compound & symmetry & system & method & remark & result \\
\hline
B$_2$Ir$_2$La & Fddd, #70 & (001) face, Ir termination above LaB$_2$ & DFT (r2SCAN) & - & surface energy 1.95 J/m2 \\
chalcopyrite copper thiogallate & - & Si substitutional on Ga (SiGa) & r²SCAN with HSE06 band edges & further charges may be stable & transition level above valence band (+1/-1) 2.12 eV; transition level below conduction band (+1/-1) 0.03 eV \\
GaS$_3$Sb & Pnma, #62 & (001) face, S termination above Sb, from the bulk band edges & r²SCAN+rVV10 & - & electron affinity 4.20 eV \\
CoPt$_8$ & I4/mmm, #139 & (301) face, CoPt$_8$ termination above CoPt$_8$ & DFT (r2SCAN) & - & work function 5.55 eV \\
CrFInO$_4$ & C2/m, #12 & (20$\bar{1}$) face, O termination above F & DFT (r2SCAN) & - & filled surface states above valence top 0.16 eV; tensile surface stress averaged over directions 0.1 N/m \\
beta-OsP4 & P-1 & (111) surface, ending in P over P and Os, from the bulk band edges & hybrid DFT (HSE06) & - & ionization energy 5.62 eV \\
chalcopyrite GaInP$_2$ & - & Mg substitutional on In (MgIn) & r²SCAN with HSE06 band edges & - & transition level above valence band (0/-1) 0.04 eV; transition level below conduction band (0/-1) 1.93 eV \\
Ag$_2$InS$_4$Sn & Pmn2$_1$, #31 & (110) face, Sn termination above S & r²SCAN+rVV10 & - & tensile surface stress averaged over directions 0.8 N/m \\